First-principles data

When an O atom (in C12H28HfO4; bonded to C and Hf, and to Si of the surface) of reacted Hf(OiPr)4 (split into C9H21HfO3 (on O) and C3H7O (on Si)) on a-SiO2 with OH coverage of 4.1 nm⁻² (coverage 0.34 × 10¹⁴ cm⁻²) is calculated with PBEsol ΔSCF on r2SCAN+rVV10 geometries (remark: not checked against measurements; one small patch, and a learned potential made the glass; the surface is metastable, as it has a lower form; other products may be lower), the core-level O 1s binding-energy shift (relative to O bonded to C and Hf in gaseous Hf(OiPr)4) is 1.58 eV.
When a Nb–Sr defect pair (Nb_Zr–Sr_Zr) in baddeleyite (zirconia) (charge -1, atom: O with 1 Nb at 1.84 Å, 1 Zr at 2.18 Å and 1 Sr at 2.35 Å, 1.8 Å from the defect) is calculated with HSE06 ΔSCF on r2SCAN geometries (remark: such values missed their lab check), the O 1s binding energy shift with respect to the corresponding site in the pristine bulk is -0.06 eV and the O 1s XPS chemical shift vs. the mean of all oxygen sites in the defect-free crystal is -0.31 eV.
When an O atom (bonded to 1 H at 0.97 Å and 2 Al at 1.79 to 1.85 Å; bonded to the added H; 3.8 Å into the amorphous Al2O3 from the interface) at an O vacancy with added H (charge +3; 4.7 Å into the amorphous Al2O3 from the interface) in a stack of amorphous Al2O3 on amorphous In3GaZn2O8 is calculated with HSE06 ΔSCF (remark: atoms' shifts narrowly missed their lab check; one small model of the interface; includes a wider rearrangement of the stack; atoms move off their sites; the passivant doesn't stay bonded at the defect), the XPS binding-energy shift of O 1s from the same atom's defect-free value is 2.79 eV.
We ran HSE06 ΔSCF on r2SCAN geometries on the O atom (of those within 4 Å) whose 1s level changes most at interstitial H (charge -1) in amorphous In-Ga-Zn oxide (In:Ga:Zn = 5:1:3) (remark: not checked against measurements; a learned potential made the glass; without the cell's charged background, about 0.2 eV higher per unit of positive charge; some sites include a lasting rearrangement of the glass; most sites probably have a lower form) and found that its avg. ΔBE(O 1s) (24 sites, vs. mean O BE of the defect-free film) is -0.40 eV, its O 1s chemical shift with respect to the average O 1s binding energy in the defect-free film, lowest of 24 sites is -0.98 eV, its O 1s BE shift vs. the defect-free film's O mean (highest of 24 sites) is 0.43 eV, its chemical shift of the O 1s binding energy with respect to its average in the defect-free film, averaged over the 3 O atoms bound to 2 In and 1 Zn is -0.69 eV, its chemical shift of the O 1s binding energy with respect to its average in the defect-free film, averaged over the 5 O atoms bound to 2 In and 2 Zn is -0.54 eV and its chemical shift of the O 1s binding energy with respect to its average in the defect-free film, averaged over the 3 O atoms bound to 3 In and 1 Zn is -0.69 eV.
When an O atom (bonded to 2 Hf at 1.93 to 1.96 Å with an angle of 139°; 3.7 Å from the defect's centre; 6.6 Å into the amorphous HfO2 from the other interface) at an O vacancy (charge 0; 6.2 Å into the amorphous HfO2 from the interface) in a stack of amorphous HfO2 on monolayer WS2 is calculated with r2SCAN ΔSCF on HSE06+D3(BJ) geometries (remark: atoms' shifts narrowly missed their lab check; one small model of the interface), the XPS binding-energy shift of O 1s from the same atom's defect-free value is -0.09 eV.
We ran HSE06 ΔSCF on r2SCAN geometries on an O atom (of a hydroxyl; neighbours Ga at 1.98 Å (which has 4 O), In at 2.24 Å (5 O), In at 2.31 Å (6 O); H at 1.031 Å; 1.03 Å from the defect) at interstitial H (charge +1; as a hydroxyl; nearest metals In at 2.6 Å, In at 2.7 Å, Ga at 2.7 Å, In at 2.8 Å and In at 3.0 Å) in amorphous In-Ga-Zn oxide (In:Ga:Zn = 2:1:2) (remark: a learned potential made the glass; without the cell's charged background, about 0.2 eV higher per unit of positive charge) and found that its E_B(O 1s) − ⟨E_B(O 1s, defect-free film)⟩ is 1.29 eV.
We ran LAK ΔSCF on r2SCAN geometries on an O atom (neighbours Ga at 1.93 Å (which has 3 O), Ga at 1.97 Å (4 O), Zn at 2.10 Å (5 O), In at 2.27 Å (5 O); 2.87 Å from the defect) at an O vacancy (charge 0; the missing O was bonded to 2 Ga and 1 Zn; nearest metals Ga at 1.5 Å, Ga at 1.5 Å, Zn at 2.0 Å, Ga at 2.9 Å and Zn at 3.5 Å) in amorphous mixed oxide of indium, gallium and zinc in the atomic proportions 1:3:2 (remark: not checked against measurements; a learned potential made the glass) and found that its E_B(O 1s) − ⟨E_B(O 1s, defect-free film)⟩ is 0.27 eV.
We ran HSE06 ΔSCF on an O atom (bonded to 1 Hf at 1.93 Å and 1 Zr at 1.99 Å with an angle of 102°; 2.4 Å from the defect's centre; 0.2 Å into the amorphous SiO2 from the SiO2/Hf0.5Zr0.5O2 interface nearest the channel's lower face) at interstitial H (charge -1; 2.2 Å into the amorphous SiO2 from the SiO2/Hf0.5Zr0.5O2 interface nearest the channel's lower face) in a stack of Hf0.5Zr0.5O2/SiO2 gate stack on Si(001) (remark: atoms' shifts narrowly missed their lab check; one small model of the interface) and found that its O 1s core-level shift relative to the mean binding energy inside the defect-free amorphous SiO2 on the channel's upper face is -2.75 eV.
We ran HSE06 ΔSCF on an O atom (bonded to 2 Si at 1.63 to 1.64 Å with an angle of 157°; 2.2 Å from the defect's centre; 3.5 Å into the amorphous SiO2 from the interface) at an O vacancy (charge 0; 2.6 Å into the amorphous SiO2 from the interface) in a stack of SiO2 on 4H-SiC(1-100) (remark: atoms' shifts narrowly missed their lab check; one small model of the interface) and found that its XPS binding-energy shift of O 1s from the same atom's defect-free value is -0.21 eV.
When an O atom (bonded to 1 C at 1.24 Å and 1 Zn at 1.97 Å with an angle of 144°; bonded to the added C; 4.6 Å into the amorphous InGaZnO4 from the interface) at C on O's site with added F (charge +5; 4.4 Å into the amorphous InGaZnO4 from the interface) in a stack of a-SiO2/a-InGaZnO4 stack (model 2) is calculated with PBEsol ΔSCF on HSE06 geometries (remark: atoms' shifts narrowly missed their lab check; one small model of the interface; includes a wider rearrangement of the stack; an unsure alignment; atoms move off their sites), the O 1s binding energy shift relative to the average inside the defect-free amorphous InGaZnO4 is 2.31 eV, the initial-state component of the O 1s binding-energy shift, referenced to the average peak position inside the pristine a-InGaZnO4 is 1.35 eV and the final-state term in ΔE_B(O 1s), taking the interior mean of the defect-free amorphous InGaZnO4 as zero is 0.96 eV.
We ran r2SCAN ΔSCF on an Al–Zr defect pair (Al_Sc–Zr_Sc) in cubic scandium oxide (Ia-3) (charge -1, on the Sc site with 6 O at 2.12 Å and the Sc site with 6 O at 2.08 to 2.16 Å, atom: O with 1 Al at 1.99 Å, 2 Sc at 2.12 to 2.18 Å and 1 Zr at 2.22 Å, 2.0 Å from the defect) (remark: such values missed their lab check) and found that its O 1s XPS chemical shift relative to the defect-free host is -0.17 eV, its initial-state contribution to the O 1s core-level shift relative to the perfect crystal is -0.20 eV and its screening contribution to the O 1s binding-energy shift with respect to the pristine crystal is 0.03 eV.
When a Ca–N defect pair (Ca_Hf–N_O) in monoclinic hafnium oxide (charge +3, on the O site with 3 Hf at 2.04 to 2.14 Å, atom: O with 1 N at 1.40 Å, 2 Hf at 2.21 to 2.44 Å and 1 Ca at 2.43 Å, 1.4 Å from the defect) is calculated with PBEsol ΔSCF on r2SCAN geometries (remark: such values missed their lab check), the O 1s binding energy shift with respect to the corresponding site in the pristine bulk is 3.17 eV and the O 1s XPS chemical shift vs. the mean of all oxygen sites in the defect-free crystal is 2.94 eV.